Simulation summary

We ran r2SCAN on HSE06 geometries on an As_O center in baddeleyite (zirconium oxide) (charge 0, spin 1/2, on the O site with 3 Zr at a mean 2.09 Å, about C1 symmetry, nucleus: Zr with 6 O at 2.03 to 2.27 Å and 1 As at 2.83 Å, 2.83 Å from the atom with the most spin) (remark: this charge is never the stable one; the isotropic part is numerically unsure by about 3 MHz; the isotropic part lacks core polarization; in a test radical the isotropic part was over 25% off the all-electron value) and found that its isotropic ⁹¹Zr HFCC is -13.4 MHz.
When a V_Hf center in ordered Hf₀.₅Zr₀.₅O₂ (Pc) (polar orthorhombic phase, Hf and Zr in alternate (001) planes, charge -1, spin 1/2, about C1 symmetry, nucleus: Zr with 7 O at 2.07 to 2.42 Å, 3.26 Å from the atom with the most spin) is calculated with DD-PBE0 on HSE06 geometries (remark: the state is in doubt; the isotropic part is numerically unsure by about 3 MHz; the isotropic part lacks core polarization), the isotropic ⁹¹Zr HFCC is 3.13 MHz.